compound; space group; case; theory; remark; result
B-Ta2O5; C2/c; As on Ta's site; r2SCAN; this charge state isn't settled; "distance from the As atom to its nearest neighbour, O (charge +2) 1.73 Å; displacement of the As atom from the lattice site (charge +2) 0.18 Å"
monoclinic zirconium(IV) oxide; -; As-for-O substitution (As_O), 4e site, 3 Zr + 1 O neighbors, mean distance 2.21 Å; r2SCAN; -; "distance from the As atom to its nearest neighbour, O (charge +7) 1.77 Å; displacement of the As atom from the lattice site (charge +7) 1.85 Å"